- ZrBe2Ba2O6 (R-3m): r2SCAN ΔH_f -3.2 eV per atom
- ZnZr2 (I4/mmm): PBEsol shear elastic modulus 34 GPa, E-modulus 93 GPa
- Sc2NH2 (P-3m1): r2SCAN shear elastic modulus 108 GPa, E-modulus 259 GPa
- Zn2Mg2Te3I2 (I-4m2): HSE06 theoretical bandgap 3.0 eV